First-principles data

* Ge3SiC (space group R3m), -1% uniaxial strain along [0001]: GFN1-xTB (tight binding) elastic strain energy 0.900 meV per atom, uniaxial normal stress (compression negative) -1.508 GPa